Formula, Space group, System, Functional, Theoretical band gap [eV], lab value
PbZrP₂O₈, P-3m1, -, hybrid DFT (HSE06), 5.75, -
BeCu2SnSeS3, P1, at 20 GPa, TASK, 1.68, -
Pb₃SSe₂, C2/c, -, r2SCAN+rVV10, 0.57, -
In2NAs, P3m1, +3% biaxial strain in the (10-10) plane, hybrid DFT (HSE06), 0.00, -
Pb₄Bi₂O, I4/mmm, on the lattice of Ca4Bi2O, HISS+SOC, 0.00, -
Mg₃RhGa₂, Immm, "+2% uniaxial strain along [100], other dimensions held", optB86b-vdW, 0.00, -
Mg3BN3, P63/m, -, hybrid DFT (HSE06), 3.20, -
hexagonal WSi2, P6222, -0.5% uniaxial strain along [1-100], optB88-vdW, 0.00, "WSi2 (hexagonal, P6222): band gap 0.4 eV (film, thermal gap from intrinsic region above 800 K, metastable phase, sheet resistivity vs temperature)"